When NpY3Li4Se8 (No. 166) is calculated with r²SCAN shifted to the HSE06 gap, the refractive index at 589 nm (across c) is 2.80 and the refractive index at 589 nm (along c) is 2.53.

We ran r²SCAN shifted to the HSE06 gap on NaGaSe2O8 (No. 12) and found that its refractive index at 589 nm (nearly perpendicular to the bc plane) is 1.73, its refractive index at 589 nm (along b) is 1.74 and its refractive index at 589 nm (at 3° from c) is 1.77.

When Zr2I3Br3 (P-62m) is calculated with r²SCAN+rVV10 shifted to the HSE06 gap, the refractive index at 589 nm (across c) is 2.25 and the refractive index at 589 nm (along c) is 1.02.

When RbBaBF6 (No. 1) is calculated with r²SCAN shifted to the HSE06 gap, the refractive index at 589 nm (nearly perpendicular to the ab plane) is 1.44, the refractive index at 589 nm (at 41° from b) is 1.45 and the refractive index at 589 nm (at 40° from a) is 1.45.